First-principles data

rock-salt ScN in Fm-3m, +2.4% uniaxial strain along [110] by WC -> density of states within about 0.2 eV of the Fermi level 0.028 states/eV per atom
CdO in Fm-3m, +1.5% biaxial strain in the (111) plane by DFT (PBE) (remark: doubtful) -> density of states within about 0.2 eV of the Fermi level 0.041 states/eV per atom
TaMo2C2N in P-3m1, No. 164 by DFT (r2SCAN) -> density of states within about 0.2 eV of the Fermi level 0.457 states/eV per atom, shear modulus (Hill average) 148.9 GPa, Young's modulus (Hill average) 389.1 GPa, elastic constant C11 576.6 GPa, elastic constant C12 202.5 GPa, elastic constant C13 239.2 GPa
alpha-tin in Fd-3m, No. 227, (001) biaxial strain, ε_∥ = +1%, ε_⊥ = 0 by DFT (r2SCAN) -> density of states within about 0.2 eV of the Fermi level 0.037 states/eV per atom, energy relative to the unstrained cell 2.105 meV/atom, mean in-plane stress, positive in tension 0.921 GPa